Task: estimate the PBE result for a two-dimensional crystal of ZrTiSn₂S₈.
Answer: electron affinity 6.3 eV

Task: estimate the r2SCAN+rVV10 result for a slab cut parallel to the (100) plane of GeTe (~12 Å thick).
Answer: electron affinity 3.8 eV